Crystal; Space group; System; Method; Remark; Result
tetragonal ordered Zr0.5Ti0.5O2; P-4m2; under 5 GPa; LDA; doubtful; hole mass (harmonic mean over directions) 1.506 m_e
rhombohedral ordered LiBr0.5I0.5; R3m; -; PBEsol; -; volume 28.4 Å³ per atom
LuLaRu6Si4; P6/mmm; at 4.5 GPa; PW91; -; density of states within about 0.4 eV of the Fermi level 0.791 states/eV per atom
trigonal ordered Si0.5Ge0.5; P-3m1; -; Tersoff (force field); -; volume 21.3 Å³ per atom
monoclinic KCuH2O2; Pm; -; GW (G₀W₀@PBE); -; calculated band gap 1.80 eV
orthorhombic AlW6; Fmmm; -; PET-OMAD-S (machine-learned potential); -; lowest optical phonon at the zone centre (negative if imaginary) -49.62 cm⁻¹
rhombohedral Li2TaNbO6; R3; R3 ordering, 60% unlike pairs; LDA; -; "density 5.918 g/cm³; mean distance to the nearest neighbour 1.898 Å; lattice constant a 5.154 Å; lattice constant c 28.09 Å"
tetragonal ordered Hf0.5Ti0.5N; P4/mmm; -; PBE; -; volume 10.7 Å³ per atom